DFT results

Q: What does DFT (r2SCAN) give for an H atom (neighbours In at 1.75 Å (which has 4 O); nearest O at 2.77 and 2.84 Å) at interstitial H (charge -1; as H on metal; nearest metals In at 1.7 Å, Ga at 2.8 Å, Ga at 3.5 Å and Zn at 3.7 Å) in reduced-density amorphous InGaZnO₄ (ρ = 4.75 g cm⁻³) (remark: such values missed their lab check, which had only other elements; a learned potential made the glass; usually not the lowest form at this charge)?
A: The ²H QCC (C_Q) is 0.054 MHz and the η_Q is 0.06.